Simulation summary

formula; system; theory; remark; shortest bond from adsorbate O to surface Ti [Å]
O2 adsorbed on TiN(111), with a full layer of O in the places of the next N; coverage 1.08 per nm², intact; vdW-DF2; "an idealized termination; at best metastable, as a reacted form is lower in r2SCAN+rVV10; a bond of the surface opens"; 1.83